Calculated properties

| crystal | space group | system | measured | method | remark | result |
|---|---|---|---|---|---|---|
| Zr2TiGe2 | #127 | (100) facet, 10.4 Å film | - | r2SCAN+SOC | - | γ_surf 2.28 J m-2 |
| CdIn7P4As3Sb | #1 | close pair | - | DFT (r2SCAN) | - | cell length a 8.486 Å; b-axis length 8.540 Å; cell length c 14.34 Å; closest separation of the Cd atom pair 4.063 Å |
| HfTi5CuTe2 | Amm2 | - | - | DFT (r2SCAN) | - | ΔEf -0.39 eV atom⁻¹ |
| CdPSe2S | C2/m | sheet, 2 layers | - | HSE06+D3 | - | VBM depth below vacuum 6.38 eV |
| Mg7Ga4 | #187 | substitutional Si impurity at the Ga site (11-fold site), 1 in 12 | - | hybrid DFT (HSE06) | - | substitutional energy 0.24 eV |
| LaInPo2 | #38 | substitutional Tl impurity at the In site, 1 in 6 | - | OFR2 | doubtful: it includes the strain energy of another functional's geometry | substitutional energy 0.10 eV |
| Co2NiGa3 | P4/mmm | - | - | r2SCAN+rVV10 | - | calculated bandgap energy 0.00 eV |
| MgVO3 | #63 | (110) facet, 9.3 Å film | - | DFT (r2SCAN) | - | net magnetic moment μ 0.20 Bohr magnetons per atom |
| FePt2 | #139 | (001) facet, 11.3 Å film | - | hybrid DFT (HSE06) | - | D(E) averaged from about 0.2 eV below to about 0.2 eV above EF 0.414 states/eV per atom; DOS spin polarization near EF -30.67 %; maximum site-projected spin moment 3.536 μ_B |
| Hf3Zr2Ge3 | P63/mcm | Sc substituting for Zr, 1 in 8 | - | r2SCAN+SOC | doubtful: it includes the strain energy of another functional's geometry | substitutional energy -0.04 eV |
| In4NAs2Sb | R3m | neutral N-on-As antisite (site 1 of 2), 32-atom cell | - | r2SCAN+SOC | - | D(E) averaged from about 0.4 eV below to about 0.4 eV above EF 0.130 states/eV per atom |
| ScGeBiTe4 | - | Sb substituting for Te (next to 3 Bi) in a sheet, 1 in 16 | - | DFT (r2SCAN) | doubtful | WF 6.10 eV |
| YV6Sn6 | #191 | substitutional In impurity at the Sn site (6-fold site), 16.7% In | - | DFT (r2SCAN) | - | D(E) averaged from about 0.4 eV below to about 0.4 eV above EF 0.635 states/eV per atom |
| CaHfNi2 | #123 | - | - | hybrid DFT (HSE06) | - | D(E) averaged from about 0.4 eV below to about 0.4 eV above EF 0.456 states/eV per atom |
| Hg2Zn2SeTe3 | #156 | (11-20) facet, 8.7 Å film | - | DFT (PBEsol) | - | γ_surf 0.19 J m-2 |
| In5GaP6 | #5 | (100) facet, 6.2 Å film | - | hybrid DFT (HSE06) | - | calculated Eg^dir 1.348 eV |
| UBC | #63 | neutral native B interstitial, 24-atom cell | - | DFT (r2SCAN) | - | maximum host-atom displacement Δr_max 0.297 Å |
| Ca5TaN4F2 | Amm2 | neutral Ca vacancy (4-fold site), 36-atom cell | - | hybrid DFT (HSE06) | doubtful: a missing or small moment may come from starting with too little spin, or none | D(E) averaged from about 0.4 eV below to about 0.4 eV above EF 0.074 states/eV per atom |
| SiC | #38 | - | SiC (α, P63mc): band gap = 3.02 eV (indirect) | HISS | - | calculated bandgap energy 1.52 eV |
| TiHf2NbC4 | #10 | neutral Hf monovacancy (site 2 of 2), 32-atom cell | - | r2SCAN+SOC | - | D(E) averaged from about 0.4 eV below to about 0.4 eV above EF 0.230 states/eV per atom |
| GdRu3B2 | #191 | substitutional N impurity at the B site, 1 in 12 | - | HISS | - | D(E) averaged from about 0.4 eV below to about 0.4 eV above EF 0.285 states/eV per atom; DOS spin polarization near EF 22.18 %; total magnetic moment per cell 37.39 μ_B; maximum site-projected spin moment 7.263 μ_B |
| fluorite-type PtAl2 | Fm-3m | Bi substituting for Pt, 1 in 16 | - | hybrid DFT (HSE06) | - | D(E) averaged from about 0.4 eV below to about 0.4 eV above EF 0.310 states/eV per atom |
| MoTe2 | P-6m2 | sheet, 3 layers | MoTe2 (P63/mmc): ionisation energy = 4.9 eV ((0001) face, photoemission) | r2SCAN+rVV10 | doubtful | VBM depth below vacuum 5.05 eV |
| Sr5Ag3 | #69 | substitutional Ba impurity at the Sr site (4-fold site), 1 in 20 | - | optB88-vdW | - | substitutional energy 0.10 eV |